crystal; symmetry; system; theory; remark; total spin magnetic moment of the cell [μ_B]; largest local magnetic moment (spin contribution) [μ_B]
Al₇As₂P₅; Cm; neutral aluminum-site vacancy (VAl) (site 1 of 7), 42-atom supercell; PBEsol; doubtful: the moment doesn't fit the electron count, so bands are partly filled on this k-mesh; 0.622; 0.103
ordered AlP₀.₇₅As₀.₂₅; P3m1; silicon substituting for arsenic (SiAs), site fraction 1/4; PBEsol; doubtful: the moment doesn't fit the electron count, so bands are partly filled on this k-mesh; 0.556; 0.088
zinc-blende BP; -; chromium substituting for boron (CrB), site fraction 1/27; LDA; -; 1; 1.230
AgSeF5; Cc; neutral Se-on-Ag antisite, 28-atom cell; PBEsol; -; 3; 1.895
TiO2(B); C2/m; Er substituting for Ti (6-fold site), 1 in 12; PBEsol; -; 4; 3.102
AsI₆KNa₂; R3; zinc substituting for arsenic (ZnAs), site fraction 1/4; N12; -; 1.005; 0.083
zinc-blende BeS; F-43m; Sb substituting for Be, 1 in 16; WC; -; 0.998; 0.208
Pt₂Ti₃Zn; Pmma; hafnium substituting for titanium (HfTi) (next to 4 Pt, 4 Ti and 4 Zn), site fraction 1/12; optB86b-vdW; doubtful; 0.050; 0.006
RhCuSe4; P2/m; Mn substituting for Cu, 1 in 4; HISS; -; 2.365; 4.019
Ba₃O₆Se; R-3; cesium substituting for barium (CsBa) (6-fold site), site fraction 1/9; mBEEF; -; 1; 0.087
ordered CdS₀.₂₅Se₀.₇₅; P3m1; silver substituting for cadmium (AgCd) (site 3 of 8), site fraction 1/24; r²SCAN+rVV10; doubtful: the moment doesn't fit the electron count, so bands are partly filled on this k-mesh; 0.505; 0.078
NiO₆Ta₂; P4₂/mnm; silver substituting for tantalum (AgTa), 25% Ag doping; r²SCAN+rVV10; -; 2; 0.950
CaMg6ZnO8; P4/mmm; neutral Mg vacancy (site 1 of 3), 32-atom cell; PBEsol; doubtful: the moment doesn't fit the electron count, so bands are partly filled on this k-mesh; 1.778; 0.193
NbO₄Sc; Pnc2; molybdenum substituting for niobium (MoNb), site fraction 1/4; PBEsol; -; 1; 0.500
ordered PbS₀.₁₂₅Se₀.₇₅Te₀.₁₂₅; Cmmm; antimony substituting for selenium (SbSe) (site 2 of 2), site fraction 1/12; HSE06; doubtful; 0.250; 0.083
Ba₂MnO₃; C2/c; fluorine substituting for oxygen (FO) (site 2 of 4), site fraction 1/12; PBEsol+U; not the ground state; 19; 4.463